Calculated properties

With DFT-HSE06, we obtain for tetragonal Cu5BSe4 (No. 121) a calculated bandgap energy of 0.9 eV.